Calculated properties

Formula & Space group & System & Functional & Remark & Surface energy [J m-2] \\
\hline
Ni1 O9 S3 (001) surface & Cc, #9 & - & r2SCAN+U & may be polar & 0.37 \\
Ba1 Cu2 Ge1 S4 (10-10) surface & P3_121, #152 & - & DFT (r2SCAN) & - & 0.57 \\
As1 N3 Si1 (10-1) surface & P2_1, #4 & - & DFT (r2SCAN) & - & 1.26 \\
Al3 Cu2 (01-12) surface & P-3m1, #164 & - & DFT (r2SCAN) & - & 1.09 \\
MnP-type WP (101) surface & Pnma, #62 & - & DFT (r2SCAN) & - & 1.53 \\
Ir3 Y1 (01-18) surface & R-3m, #166 & - & DFT (r2SCAN) & - & 2.11 \\
ScBC & P63/mmc & (10-12) surface & DFT (r2SCAN) & - & 1.94 \\
Bi1 Ca1 Cl6 K1 (11-2) surface & P2_1, #4 & - & DFT (r2SCAN) & perhaps lowered by a distortion & 0.22 \\